DFT results

Ti3Co2Al3 (P-62m), neutral Ti-on-Co antisite, 24-atom cell, from the pure elements by PBEsol -> formation energy 2.27 eV
tetragonal Cu3Ag4 (I4mm, No. 107), neutral Cu-site vacancy (site 2 of 3), supercell of 35 atoms, under silver-rich conditions by r2SCAN -> formation energy 0.62 eV